Simulation summary

Within LAK with a full core hole on r2SCAN geometries, an O atom (neighbours In at 2.12 Å (which has 5 O), In at 2.18 Å (5 O), In at 2.19 Å (5 O), In at 2.23 Å (6 O); 2.71 Å from the defect) at an O vacancy (charge +2; the missing O was bonded to 2 In, 1 Ga and 1 Zn; nearest metals In at 2.3 Å, In at 2.5 Å, Ga at 2.5 Å, Zn at 2.5 Å and In at 3.3 Å) in amorphous In-Ga-Zn-O (In:Ga:Zn = 1:2:1) (broadened by 1 eV, energy scale aligned to the experimental peak of ZnO) (remark: not checked against measurements; a learned potential made the glass) is found to have a maximum cross-section σ<sub>max</sub> of the 1st of 3 O K-edge absorption peaks of 0.88 Mb, an O K-edge XAS peak cross-section (peak 2 of 3) of 0.88 Mb and an O K-edge XANES intensity at the top of peak 3 of 3 (as a cross section) of 0.65 Mb.
Within LAK with a full core hole on r2SCAN geometries, an O atom (neighbours Ga at 1.84 Å (which has 4 O), Ga at 1.97 Å (5 O), In at 2.15 Å (6 O)) in amorphous InGaZnO<sub>4</sub> generated with a cooling rate of 3 K/ps (defect-free quenched configuration #8, spectral broadening 1 eV, measured ZnO peak used as the energy calibration standard) (remark: not checked against measurements; a learned potential made the glass) is found to have a maximum cross-section σ<sub>max</sub> of the 1st of 4 O K-edge absorption peaks of 0.95 Mb, an O K-edge XAS peak cross-section (peak 2 of 4) of 0.78 Mb, an O K-edge XANES intensity at the top of peak 3 of 4 (as a cross section) of 0.75 Mb and an O K-edge XAS intensity at the top of peak 4 of 4 (as a cross section) of 0.44 Mb.
An O atom (neighbours Ga at 1.82 Å (which has 4 O), Zn at 1.90 Å (4 O), In at 2.10 Å (6 O)) in amorphous In-Ga-Zn-O (In:Ga:Zn = 1:1:2) (defect-free quenched configuration #7, spectral broadening 1 eV, measured ZnO peak used as the energy calibration standard) was studied in r2SCAN with half a core hole (remark: not checked against measurements; a learned potential made the glass), where its maximum cross-section σ<sub>max</sub> of the 1st of 2 O K-edge absorption peaks equals 1.05 Mb and its O K-edge XAS peak cross-section (peak 2 of 2) equals 0.90 Mb.
An O atom (neighbours Ga at 1.84 Å (which has 4 O), In at 2.07 Å (5 O), In at 2.24 Å (6 O)) in amorphous In-Ga mixed oxide with a molar In-to-Ga ratio of 1:1 (defect-free quenched configuration #6, spectral broadening 1 eV, measured ZnO peak used as the energy calibration standard) was studied in LAK with a full core hole on r2SCAN geometries (remark: not checked against measurements; a learned potential made the glass), where its maximum cross-section σ<sub>max</sub> of the 1st of 4 O K-edge absorption peaks equals 1.04 Mb, its O K-edge XAS peak cross-section (peak 2 of 4) equals 0.94 Mb, its O K-edge XANES intensity at the top of peak 3 of 4 (as a cross section) equals 0.85 Mb and its O K-edge XAS intensity at the top of peak 4 of 4 (as a cross section) equals 0.39 Mb.
Within r2SCAN with half a core hole, an O atom (neighbours In at 2.01 Å (which has 5 O), In at 2.08 Å (5 O), In at 2.09 Å (5 O); 2.44 Å from the defect) at an O vacancy (charge +2; the missing O was bonded to 3 In; nearest metals In at 2.1 Å, In at 2.2 Å, In at 2.4 Å, In at 2.8 Å and In at 3.3 Å) in amorphous In<sub>2</sub>O<sub>3</sub> (a-In<sub>2</sub>O<sub>3</sub>) (broadened by 1 eV, energy scale aligned to the experimental peak of ZnO) (remark: not checked against measurements; a learned potential made the glass) is found to have a maximum cross-section σ<sub>max</sub> of the 1st of 5 O K-edge absorption peaks of 0.77 Mb, an O K-edge XAS peak cross-section (peak 2 of 5) of 0.85 Mb, an O K-edge XANES intensity at the top of peak 3 of 5 (as a cross section) of 0.75 Mb, an O K-edge XAS intensity at the top of peak 4 of 5 (as a cross section) of 0.78 Mb and an O K-edge XAS intensity at the top of peak 5 of 5 (as a cross section) of 0.39 Mb.
Within r2SCAN with half a core hole, an O atom (neighbours Ga at 1.85 Å (which has 4 O), Ga at 1.88 Å (5 O), Ga at 2.01 Å (5 O)) in amorphous Ga<sub>2</sub>O<sub>3</sub> (a-Ga<sub>2</sub>O<sub>3</sub>) (defect-free quenched configuration #8, spectral broadening 1 eV, measured ZnO peak used as the energy calibration standard) (remark: not checked against measurements; a learned potential made the glass) is found to have a maximum cross-section σ<sub>max</sub> of the 1st of 2 O K-edge absorption peaks of 1.56 Mb and an O K-edge XAS peak cross-section (peak 2 of 2) of 1.09 Mb.
An O atom (neighbours Ga at 1.77 Å (which has 3 O), Zn at 1.96 Å (4 O), Zn at 2.02 Å (4 O); 1.86 Å from the defect) at an O vacancy (charge +2; the missing O was bonded to 1 Ga and 2 Zn; nearest metals Zn at 2.0 Å, Ga at 2.0 Å, Zn at 2.5 Å, Zn at 3.2 Å and Ga at 3.2 Å) in amorphous Ga-Zn oxide (Ga:Zn = 1:5) (1 eV broadening, energy scale calibrated to ZnO's measured peak) was studied in LAK with a full core hole on r2SCAN geometries (remark: not checked against measurements; a learned potential made the glass), where its maximum cross-section σ<sub>max</sub> of the 1st of 5 O K-edge absorption peaks equals 0.79 Mb, its O K-edge XAS peak cross-section (peak 2 of 5) equals 0.75 Mb, its O K-edge XANES intensity at the top of peak 3 of 5 (as a cross section) equals 0.89 Mb, its O K-edge XAS intensity at the top of peak 4 of 5 (as a cross section) equals 0.43 Mb and its O K-edge XAS intensity at the top of peak 5 of 5 (as a cross section) equals 0.55 Mb.
An O atom (neighbours Zn at 1.99 Å (which has 3 O), Zn at 2.06 Å (4 O), In at 2.12 Å (5 O), In at 2.19 Å (6 O); 2.0 Å from the defect) at an O vacancy (charge 0; the missing O was bonded to 3 In and 1 Zn; nearest metals In at 1.8 Å, In at 2.0 Å, Zn at 2.5 Å, In at 2.7 Å and In at 3.5 Å) in amorphous In-Zn mixed oxide with a molar In-to-Zn ratio of 1:3 (broadened by 1 eV, energy scale aligned to the experimental peak of ZnO) was studied in r2SCAN with half a core hole (remark: not checked against measurements; a learned potential made the glass; it may ionize in a larger cell), where its maximum cross-section σ<sub>max</sub> of the 1st of 3 O K-edge absorption peaks equals 1.39 Mb, its O K-edge XAS peak cross-section (peak 2 of 3) equals 0.77 Mb and its O K-edge XANES intensity at the top of peak 3 of 3 (as a cross section) equals 0.64 Mb.
An O atom (neighbours Ga at 1.80 Å (which has 4 O), Zn at 1.94 Å (5 O), Zn at 1.96 Å (4 O)) in amorphous Ga-Zn mixed oxide with a molar Ga-to-Zn ratio of 1:1 (defect-free quenched configuration #2, spectral broadening 1 eV, measured ZnO peak used as the energy calibration standard) was studied in LAK with a full core hole on r2SCAN geometries (remark: not checked against measurements; a learned potential made the glass), where its maximum cross-section σ<sub>max</sub> of the 1st of 3 O K-edge absorption peaks equals 0.87 Mb, its O K-edge XAS peak cross-section (peak 2 of 3) equals 0.66 Mb and its O K-edge XANES intensity at the top of peak 3 of 3 (as a cross section) equals 0.53 Mb.
An O atom (of a hydroxyl; neighbours In at 2.19 Å (which has 6 O), In at 2.34 Å (6 O), In at 2.49 Å (6 O); H at 0.979 Å; 0.98 Å from the defect) at interstitial H (charge +1; as a hydroxyl; nearest metals In at 2.5 Å, In at 2.7 Å, In at 2.7 Å, In at 2.8 Å and In at 2.9 Å) in amorphous In-Ga oxide (In:Ga = 2:1) (1 eV broadening, energy scale calibrated to ZnO's measured peak) was studied in LAK with a full core hole on r2SCAN geometries (remark: not checked against measurements; a learned potential made the glass), where its maximum cross-section σ<sub>max</sub> of the 1st of 3 O K-edge absorption peaks equals 0.87 Mb, its O K-edge XAS peak cross-section (peak 2 of 3) equals 0.95 Mb and its O K-edge XANES intensity at the top of peak 3 of 3 (as a cross section) equals 1.03 Mb.
An O atom (neighbours Zn at 1.95 Å (which has 4 O), In at 2.07 Å (5 O), In at 2.14 Å (6 O), In at 2.25 Å (5 O); 2.55 Å from the defect) at an O vacancy (charge 0; the missing O was bonded to 3 In and 1 Zn; nearest metals Zn at 1.6 Å, In at 2.0 Å, In at 2.0 Å, In at 2.9 Å and In at 3.1 Å) in amorphous In-Zn mixed oxide with a molar In-to-Zn ratio of 1:1 (broadened by 1 eV, energy scale aligned to the experimental peak of ZnO) was studied in LAK with a full core hole on r2SCAN geometries (remark: not checked against measurements; a learned potential made the glass), where its maximum cross-section σ<sub>max</sub> of the 1st of 5 O K-edge absorption peaks equals 0.85 Mb, its O K-edge XAS peak cross-section (peak 2 of 5) equals 1.05 Mb, its O K-edge XANES intensity at the top of peak 3 of 5 (as a cross section) equals 0.51 Mb, its O K-edge XAS intensity at the top of peak 4 of 5 (as a cross section) equals 0.48 Mb and its O K-edge XAS intensity at the top of peak 5 of 5 (as a cross section) equals 0.41 Mb.
Within r2SCAN with half a core hole, an O atom (neighbours Zn at 1.89 Å (which has 4 O), In at 2.13 Å (6 O), In at 2.19 Å (6 O), In at 2.23 Å (5 O)) in amorphous In-Zn oxide (In:Zn = 5:1) (defect-free, quenched sample 5, 1 eV broadening, energy scale calibrated to ZnO's measured peak) (remark: not checked against measurements; a learned potential made the glass) is found to have a maximum cross-section σ<sub>max</sub> of the 1st of 2 O K-edge absorption peaks of 1.09 Mb and an O K-edge XAS peak cross-section (peak 2 of 2) of 1.03 Mb.